DFT results

Formula  Symmetry  System  Theory  Remark  Smallest bond length r(C–C) in the defect center [angstrom]  Average distance between the defect B atom and 3 neighboring C atoms [angstrom]
3C-SiC  F-43m  B on Si's site next to C on Si's site, 3C polytype, charge +1, Cs symmetry  RPBE at r2SCAN's lattice  the structure may be metastable in r2SCAN  1.521  1.633